With r2SCAN, we obtain for the (010) surface of orthorhombic GaBa3As3 in Pnma an ionization energy of 2.96 eV.
Calculations on the (001) surface of suredaite (SnPbS3) with r2SCAN+rVV10 yield an ionization energy of 5.71 eV.